Simulation summary

GGA-PBEsol predicts that a neutral missing sulfur atom (VS) (site 4 of 4) in BeHg<sub>3</sub>S<sub>4</sub> (#8) (32-atom supercell) has a calculated largest spacing between adjacent energy levels near the Fermi level of 1.232 eV and a calculated E<sub>LUMO</sub> − E<sub>HOMO</sub> of 1.232 eV. HSE06+D3 gives a 2D sheet of PH<sub>4</sub>I (#129) (thickness of 2 layers) a calculated bandgap energy of 4.21 eV. As measured, undoped Ca2SnS4 (orthorhombic) has a band gap of 2.32 eV. HSE gives neutral hydrogen at an interstitial site (H<sub>i</sub>) in Ca<sub>2</sub>SnS<sub>4</sub> (#55) (28-atom supercell) a calculated largest spacing between adjacent energy levels near the Fermi level of 1.462 eV and a calculated E<sub>LUMO</sub> − E<sub>HOMO</sub> of 0.000 eV. PET-OMAD-S (machine-learned potential) gives Au2Ag3 (Fdd2) a ΔH<sub>f</sub> of 0.00 eV atom⁻¹. GGA-PBEsol gives Sc<sub>2</sub>Pd<sub>2</sub>Ge (#15) a mean density of states in a window of roughly ±0.2 eV centred on E<sub>F</sub> of 0.519 states/eV per atom, a G<sub>H</sub> of 43.75 GPa, a VRH-averaged elastic modulus E of 117.5 GPa, a Poisson's ratio from the Hill-averaged bulk and shear moduli of 0.343, a polycrystalline longitudinal sound velocity of 5.025 km s⁻¹ and an aggregate shear-wave velocity V<sub>S</sub> of 2.459 km s⁻¹. DFT-LDA predicts that substitutional phosphorus on the oxygen site (PO) (site 3 of 4) in YInO<sub>3</sub> (#185) (1-in-18 replacement) has a calculated E<sub>LUMO</sub> − E<sub>HOMO</sub> of 0.000 eV. PET-OMAD-S (machine-learned potential) gives La<sub>3</sub>LuTe<sub>2</sub>SeS (#6) a volume of 27.8 Å3/atom. BLYP predicts that ZnAg<sub>2</sub>SiS<sub>4</sub> (#42) (remark: doubtful) has a hole conductivity effective mass (directional harmonic mean) of 1.054 mₑ. HSE gives a neutral missing carbon atom (VC) (site 1 of 3) in TiTa<sub>3</sub>Nb<sub>2</sub>C<sub>3</sub> (#156) (36-atom supercell) a mean density of states in a window of roughly ±0.4 eV centred on E<sub>F</sub> of 0.435 states/eV per atom. r²SCAN predicts that Ti<sub>3</sub>Si (#223) has a volume of 15.5 Å3/atom. GGA-PBEsol gives Na substituting for Zn in chalcopyrite ZnSiP2 (I-42d) (1 in 8) a substitutional energy of 1.97 eV. rMS-RPBEl gives the (110) surface of SrCaAuN (#63) (10.8-Å-thick slab) (remark: doubtful: it includes the strain energy of another functional's geometry) a surface energy σ of 0.87 J m⁻². r²SCAN gives substitutional cadmium on the zinc site (CdZn) (14-fold site) in LaPd<sub>4</sub>Zn<sub>8</sub> (#12) (1-in-16 replacement) a lattice parameter a of 10.35 angstrom, a b-axis lattice constant of 8.861 angstrom, a c of 5.435 angstrom, an average distance from the dopant site to its 14 nearest neighbors of 2.990 angstrom and a ΔV<sub>atom</sub>/V<sub>atom</sub> of 1.292 %. r²SCAN gives K2Cd2STe2 (C2/m) a lattice parameter a of 14.69 angstrom, a b-axis lattice constant of 4.556 angstrom and a c of 8.261 angstrom. HSE predicts that the (100) surface of BaNiRuGe<sub>2</sub> (#119) (6.1-Å-thick slab) has a calculated bandgap energy of 0.00 eV. r²SCAN predicts that the (110) surface of CrIr<sub>2</sub>Zn (#123) (7.7-Å-thick slab) has an electron work function of 5.02 eV. HSE gives the (10-10) surface of Co<sub>2</sub>Ni<sub>2</sub>Cu (#164) (4.3-Å-thick slab) an electron work function of 4.07 eV. DFT-LDA predicts that the (001) surface of Hf<sub>2</sub>RuAu<sub>6</sub> (#12) (18.5-Å-thick slab) (remark: doubtful: it includes the strain energy of another functional's geometry) has a surface energy σ of 2.11 J m⁻². HSE gives Rb<sub>2</sub>PuCl<sub>6</sub> (#164) a calculated bandgap energy of 2.85 eV. HSE predicts that substitutional ruthenium on the bismuth site (RuBi) in SrBi<sub>2</sub>O<sub>6</sub> (#162) (doped with 6.25% ruthenium) has a lattice parameter a of 5.519 angstrom, a c of 5.389 angstrom, an average distance from the dopant site to its 6 nearest neighbors of 1.945 angstrom and a ΔV<sub>atom</sub>/V<sub>atom</sub> of -0.856 %. Measurements on Cu2ZnSiS4 (wurtz-stannite, Pmn21) find a band gap of 3.1 eV (indirect, E parallel to c, extrapolated to 0 K). GGA-PBEsol gives stannite Cu<sub>2</sub>ZnSiS<sub>4</sub> a calculated largest spacing between adjacent energy levels near the Fermi level of 1.232 eV and a calculated E<sub>LUMO</sub> − E<sub>HOMO</sub> of 1.232 eV. GGA-PBEsol gives a neutral palladium-on-zirconium antisite (PdZr) in ZrPdAg (#194) (relative to the pure elements, supercell of 36 atoms) (remark: doubtful: the cell's symmetry or starting geometry may have kept it from a lower structure) a formation energy E<sub>f</sub> of 1.19 eV. HSE predicts that In<sub>4</sub>Hf<sub>3</sub>O<sub>12</sub> (#1) has a median ħω of optical transitions of 10.22 eV. r²SCAN gives Ta<sub>2</sub>Mo<sub>2</sub>C<sub>3</sub> (#12) a mean density of states in a window of roughly ±0.2 eV centred on E<sub>F</sub> of 0.388 states/eV per atom. PET-MAD-S 1.6 (machine-learned potential) gives substitutional cadmium on the antimony site (CdSb) in Ca<sub>4</sub>InSb (#123) (1-in-4 replacement) a substitutional energy of 3.20 eV. r2SCAN+D4 gives a neutral missing mercury atom (VHg) (site 3 of 3) in CdHg<sub>5</sub>S<sub>6</sub> (#1) (24-atom supercell) a net spin magnetization integrated over the cell of 0.000 μB and a maximum local spin moment of 0.000 μB. GGA-PBEsol gives In substituting for Zn in Ag5ZnSb (P4/mmm) (12.5% In) (remark: doubtful) a mean density of states in a window of roughly ±0.4 eV centred on E<sub>F</sub> of 0.339 states/eV per atom. SevenNet-l3i5 (machine-learned potential) gives a neutral missing arsenic atom (VAs) (site 1 of 2) in Ga<sub>5</sub>N<sub>2</sub>As<sub>3</sub> (#5) (relative to the pure elements, supercell of 30 atoms) a formation energy E<sub>f</sub> of 1.53 eV. r²SCAN gives the (11-20) surface of Cs5AuAs2 (R-3m) (9.2 Å film) a surface energy σ of 0.31 J m⁻². GGA-PBEsol gives the (100) surface of GdCo<sub>2</sub>B<sub>2</sub>C (#139) (3.5-Å-thick slab) an average nearest-neighbour interatomic distance of 1.781 angstrom, a film thickness t from the outermost nuclear positions of 1.829 angstrom and a separation of the closest pair of atoms of 1.469 angstrom. mBEEF predicts that the (11-20) surface of BaSrPtGe (#160) (11.0-Å-thick slab) has a mean density of states in a window of roughly ±0.2 eV centred on E<sub>F</sub> of 0.808 states/eV per atom. MACE-MPA-0 (machine-learned potential) gives the (11-20) surface of KGeO6I (P312) (10.1 Å film) a surface energy σ of 0.73 J m⁻².